{"compound": "Mg₈Pd₂Au", "space_group": "C2/m", "method": "r²SCAN", "resistivity × MFP, worst axis [×10⁻¹⁶ Ω m²]": 15.4}
{"compound": "CrZnAl₂", "space_group": "I4/mmm", "method": "r²SCAN", "resistivity × MFP, worst axis [×10⁻¹⁶ Ω m²]": 18.6}
{"compound": "Sc₂IrZn", "space_group": "P4/mmm", "method": "r²SCAN", "resistivity × MFP, worst axis [×10⁻¹⁶ Ω m²]": 19.8}
{"compound": "BaCa₃Ga₂", "space_group": "Cmmm", "method": "r²SCAN", "resistivity × MFP, worst axis [×10⁻¹⁶ Ω m²]": 61.8}
{"compound": "NbMnRu₂", "space_group": "P4/mmm", "method": "r²SCAN", "resistivity × MFP, worst axis [×10⁻¹⁶ Ω m²]": 24.3}
{"compound": "BaSr₂InN", "space_group": "P4/mmm", "method": "r²SCAN+rVV10", "resistivity × MFP, worst axis [×10⁻¹⁶ Ω m²]": 69.2}
{"compound": "La₂ScPd₄Al₃", "space_group": "P-4m2", "method": "r²SCAN", "resistivity × MFP, worst axis [×10⁻¹⁶ Ω m²]": 46.6}
{"compound": "CaYIr₂Al", "space_group": "Imm2", "method": "r²SCAN", "resistivity × MFP, worst axis [×10⁻¹⁶ Ω m²]": 26.9}
{"compound": "TbPdGa₂", "space_group": "Cmcm", "method": "r²SCAN", "resistivity × MFP, worst axis [×10⁻¹⁶ Ω m²]": 16.9}
{"compound": "PtSiBi", "space_group": "C2/m", "method": "r²SCAN", "resistivity × MFP, worst axis [×10⁻¹⁶ Ω m²]": 24.9}
{"compound": "Sc₂Fe₅GeB₂", "space_group": "P4/mbm", "method": "r²SCAN", "resistivity × MFP, worst axis [×10⁻¹⁶ Ω m²]": 25.1, "spin polarisation of the current [%]": 50}
{"compound": "VW₄Cr", "space_group": "P4/mmm", "method": "r²SCAN", "resistivity × MFP, worst axis [×10⁻¹⁶ Ω m²]": 10.0}
{"compound": "MgPd₁₄Au", "space_group": "Amm2", "method": "r²SCAN", "resistivity × MFP, worst axis [×10⁻¹⁶ Ω m²]": 14.1, "spin polarisation of the current [%]": 13}
{"compound": "Co₃In₂Ge₂", "space_group": "C2/m", "method": "r²SCAN", "resistivity × MFP, worst axis [×10⁻¹⁶ Ω m²]": 35.0}
{"compound": "Ag₅ZnSb", "space_group": "P4/mmm", "method": "r²SCAN", "resistivity × MFP, worst axis [×10⁻¹⁶ Ω m²]": 11.0}
{"compound": "La₄CoIr", "space_group": "Cmmm", "method": "r²SCAN", "resistivity × MFP, worst axis [×10⁻¹⁶ Ω m²]": 29.2}
{"compound": "Hf2Ru3In", "space_group": "P4/mmm", "method": "r²SCAN", "resistivity × MFP, worst axis [×10⁻¹⁶ Ω m²]": 16.2}
{"compound": "SrCuAu₄Sn₂", "space_group": "R-3m", "method": "r²SCAN", "resistivity × MFP, worst axis [×10⁻¹⁶ Ω m²]": 112}
{"compound": "Ca3Ni7Pt2", "space_group": "R-3m", "method": "r²SCAN", "resistivity × MFP, worst axis [×10⁻¹⁶ Ω m²]": 20.6, "spin polarisation of the current [%]": 18}
{"compound": "La2NiN3", "space_group": "Immm", "method": "r²SCAN", "resistivity × MFP, worst axis [×10⁻¹⁶ Ω m²]": 144, "spin polarisation of the current [%]": -88}
{"compound": "Y₃Ir₃Si", "space_group": "C2/m", "method": "r²SCAN", "resistivity × MFP, worst axis [×10⁻¹⁶ Ω m²]": 49.6}
{"compound": "LaAu₄Zn₂", "space_group": "I4/mmm", "method": "r²SCAN", "resistivity × MFP, worst axis [×10⁻¹⁶ Ω m²]": 14.3}
{"compound": "CrPd₃Cu₂", "space_group": "Cmmm", "method": "r²SCAN", "resistivity × MFP, worst axis [×10⁻¹⁶ Ω m²]": 21.5}
{"compound": "Ba4Rh", "space_group": "Cmce", "method": "r²SCAN+rVV10", "resistivity × MFP, worst axis [×10⁻¹⁶ Ω m²]": 54.2, "spin polarisation of the current [%]": -14}